oxygen on Pt_ML/Ru(0001) exposed to 1 L O2 at 450 K | kinetic Monte Carlo on the mean of r2SCAN and BEEF-vdW | Θ(O): 0.00 ML